With HSE06 hybrid DFT, we obtain for a (11-20) slab of ordered Zn0.5Hg0.5Se0.5Te0.5 (R3m, no. 160) (d_slab = 8.8 Å) an ionization potential of 5.78 eV. Calculations on a (11-20) slab of ordered GaAs0.5Sb0.5 (P3m1, no. 156) (d_slab = 8.3 Å) with DFT-LDA yield an ionization potential of 5.14 eV.